## ordered Sn0.5Ge0.5(100) slab (space group C2/m), 5.4 Å film
r²SCAN+rVV10 results
remark: doubtful: it includes the strain energy of another functional's geometry
surface energy: 0.60 J/m²

## cubic FeVSb(110) slab, 6.1 Å film
GGA-PBE results
remark: doubtful
magnetic moment: 0.01 μB per atom

## TaTiSi4(010) slab (space group Amm2), 7.1 Å film
r²SCAN+SOC results
remark: doubtful: it includes the strain energy of another functional's geometry
surface energy: 1.87 J/m²

## InGa7Se8 (space group P-42m)
r²SCAN+SOC results
remark: doubtful: it includes the strain energy of another functional's geometry
formation energy: -0.44 eV per atom